First-principles data

| Formula | Space group | System | Functional | Result |
|---|---|---|---|---|
| TiZrCa2Si2O10 | P-1, #2 | - | the study of doping limits (r²SCAN, against HSE06's band edges) | n-type pinning energy below the CBM 0.02 eV |
| W2YNaO8 | C2/m, #12 | - | r2SCAN | volume per atom 12.7 Å³/atom |
| SnZnCu2TeSe3 | P1, #1 | - | r²SCAN+rVV10 | E_form -0.40 eV per atom |
| Al2Zn5S8 | I-4m2, #119 | - | HSE06 with spin-orbit coupling | difference between the direct and fundamental band gaps (HSE06+SOC) 0.00 eV; HSE06 band gap reduction due to spin-orbit coupling 0.02 eV |
| ZrAu4 | Pnma | - | r2SCAN | theoretical bandgap energy 0.00 eV |
| beta-BiCsS2 | P21/c, #14 | - | r²SCAN+rVV10 | crystallographic density D_x 5.07 g/cm³; energy above the convex hull of competing phases 30 meV atom⁻¹; cohesive energy per atom 3.27 eV per atom |
| Cd2TeSe | I-42d | - | r2SCAN | crystallographic density D_x 5.63 g/cm³; energy above the convex hull of competing phases 8 meV atom⁻¹; cohesive energy per atom 2.39 eV per atom |
| γ-Y2Si2O7 | - | H interstitial | derived from HSE06, and from the study of a defect (r²SCAN, against HSE06's band edges) | energy of formation of singly positively charged hydrogen with the Fermi energy at the hydrogen donor level 2.19 eV |